Ca₉YCu₈O₁₆Cl₄ (Cmmm) by r2SCAN+rVV10 → maximum local moment m_max 0.43 Bohr magnetons, saturation magnetisation μ_0M_s 0.00 T, magnitude of the spin polarization at the Fermi level 0.00 %, energy change from FM to the most stable non-FM ordering -31 meV per magnetic atom